Computed values

crystal & system & theory & remark & free-surface segregation energy from a substitutional site in bulk Ir (negative if bound) (solute on the Ir fracture surface) [eV] \\
\hline
zirconium at the coincidence-lattice interface of iridium (111) with the titanium-terminated (111) face of TiN & areal solute density 1/1.02 nm⁻², commensurate 16:13 surface cells, θ = 13.9°, ε(TiN) = 0.8%, 0.8% & DFT-r2SCAN & not checked against measurements; an idealized interface, with no sites tried inside the TiN; the conductor would break within itself first & -0.68 \\